amorphous Zr2Al2O7, reaction Zr-O + H2O → Zr-OH + H-O of one molecule with one Zr-O bond, lowest found in a search over such bonds by r2SCAN+rVV10 (remark: this method missed its lab check on reaction energies; a learned potential made the glass; the search is unsure in glasses with a metal) → ΔrE relative to the infinitely separated molecule and glass, negative if exoergic -1.00 eV
Si (001) (2×1 phase, H-capped elsewhere), band of the Ge-B stretch of BH2 bonded to Ge and Si (mixed with the bend of SiH bonded to B and two Si; one mode per cell) at the reacting site after the step BH3(g) → BH2* + H* (at the two atoms of one dimer (bare Si and bare Ge)), cell area 2.4 nm² by rev-vdW-DF2 (remark: the product may have lower forms) → average length of the bonds undergoing the stretching vibration 2.004 Å
one Ta atom on free-standing monolayer 1H-MoS2 with two neighbouring S vacancies in the upper face by r2SCAN+rVV10 (remark: this method missed its lab check) → penetration transition-state energy vs. free atom -4.02 eV, energy relative to bulk Ta at the transition state for passing through 4.28 eV, relative energy of the pass-through transition state (zero: adatom on pristine sheet) -0.90 eV
B2ReTi2 (#127), r2SCAN-relaxed structure by r2SCAN+SOC → average Fermi velocity 5.64 ×10⁵ m/s
gas-phase reaction SiMe3(iBu) → SiMe3 + iBu by a collision-limit estimate on ωB97M(2)//PBE0-D3(BJ) (remark: not checked against measurements) → log10 of the upper-bound first-order rate constant (s⁻¹) in the high-pressure limit at 200 °C -21.6, log10 of the upper-bound first-order rate constant (s⁻¹) in the high-pressure limit at 300 °C -14.3, log10 of the upper-bound first-order rate constant (s⁻¹) in the high-pressure limit at 400 °C -9.2
bare Mo(110), surface Mo atom (bonded to 10 Mo, and to N of the adsorbate; 0.1 Å above the adsorbate-free surface's top heavy atom; one of 4 alike) beside reacted Mo(NtBu)2(NMe2)2 (split into C10H24MoN3 (on Mo) and C2H6N (on Mo)), coverage 0.65 per nm² by RPBE ΔSCF on r2SCAN+rVV10 geometries (remark: its lab check passed, but had no case like this; other products may be lower) → EB(Mo 3d5/2) (EF = 0, calibrated to one experimental line) 227.79 eV, Mo 3d5/2 CLS relative to the substrate component -0.11 eV
Sc-doped polar orthorhombic Hf0.5Zr0.5O2 (Pca2₁) with Sc on 6.25% of cation sites and charge-compensating vacancies on 1.56% of O sites, biaxially strained (+1%) (111) film, single Hf15Zr15Sc2O63 SQS, coherent polarization reversal through the tetragonal structure by PBEsol (remark: the same calculation in r2SCAN+rVV10 missed its lab check; real films switch at far lower fields) → intrinsic coercive field for forward switching, from the steepest slope of the energy path 11.2 MV/cm, homogeneous-switching coercive field from the path's steepest slope, backward 10.5 MV/cm
pristine W(110), reaction HfCp(NMe2)3 → C11H22HfN3* + H* (by C-H scission; HfCp(NMe2)3 = (cyclopentadienyl)tris(dimethylamido)hafnium) at a full inhibitor layer of 2,2,6,6-tetramethyl-3,5-heptanedione (enol) (bound by Hthd → C11H19O2* + ½ H2; 1.3 per nm²), less one molecule per cell,, surface cell area 1.48 nm², p = 10 Pa by transition-state theory on r2SCAN+rVV10 (remark: not checked against measurements; with estimated vibrations) → lg(r_net / s⁻¹) per site, competing pathways excluded, T = 150 °C 4.1, lg(r_net / s⁻¹) per site, competing pathways excluded, T = 250 °C 4.1, lg(r_net / s⁻¹) per site, competing pathways excluded, T = 350 °C 4.0